DFT results

Calculations on GeTi2O6 [C2, No. 5] (in the unit cell of HfTi2O6) with HSE06 hybrid DFT yield a theoretical direct band gap of 4.873 eV. Calculations on Li2TaNbO6 [R-3, No. 148] (-2.4% uniaxial deformation along [0001]) with GGA-PBE yield a theoretical direct band gap of 2.991 eV.